Computed values

rev-vdW-DF2 run on MoMn₂Si in Fm-3m (remark: doubtful) finished: density of states within about 0.4 eV of the Fermi level = 0.470 states/eV per atom
DFT-LDA run on Ti₂AlCu in P4/mmm, neutral N interstitial (Nᵢ), supercell size: 32 atoms finished: density of states within about 0.4 eV of the Fermi level = 0.889 states/eV per atom
SCAN run on MoVS₄ in P-6m2 finished: density of states within about 0.4 eV of the Fermi level = 0.155 states/eV per atom, spin polarisation near the Fermi level = -37.50 %, largest spin moment on one atom = 0.968 μB
DFT (PBE) run on Hg in P6/mmm, neutral O interstitial, 27-atom cell finished: density of states within about 0.4 eV of the Fermi level = 0.192 states/eV per atom
r2SCAN meta-GGA run on Rh₃Al in P6₃/mmc finished: density of states within about 0.4 eV of the Fermi level = 0.835 states/eV per atom
TPSS run on Mn₂GaAlSn₂ in P4mm, neutral Ga vacancy defect (v_Ga), supercell size: 24 atoms finished: density of states within about 0.4 eV of the Fermi level = 0.657 states/eV per atom, spin polarisation near the Fermi level = -22.85 %, net spin moment of the cell = 22.7 μB, largest spin moment on one atom = 2.989 μB
PW91 run on Pt10AuAlP2 in Pmmm (remark: doubtful) finished: density of states within about 0.4 eV of the Fermi level = 0.454 states/eV per atom
DFT-LDA run on TiMoSi₄ in P2/c, neutral Ti vacancy defect (v_Ti), supercell size: 24 atoms finished: density of states within about 0.4 eV of the Fermi level = 0.367 states/eV per atom
r2SCAN meta-GGA run on TaW₃Mo₂ in Cm finished: density of states within about 0.4 eV of the Fermi level = 0.402 states/eV per atom
DFT (PBEsol) run on B₂CTe, 2D sheet (remark: doubtful) finished: density of states within about 0.4 eV of the Fermi level = 0.236 states/eV per atom
vdW-DF run on CoAg₂Cu in Cm finished: density of states within about 0.4 eV of the Fermi level = 0.920 states/eV per atom, spin polarisation near the Fermi level = -66.94 %, largest spin moment on one atom = 1.659 μB
DFT (PBE) run on Ni (nickel) in I4/mmm, Zn on a lattice site (Zn_Ni), doped with 12.5% zinc and biaxially strained by +1.5% in the (001) plane finished: density of states within about 0.4 eV of the Fermi level = 1.325 states/eV per atom, spin polarisation near the Fermi level = -48.68 %, net spin moment of the cell = 3.203 μB, largest spin moment on one atom = 0.502 μB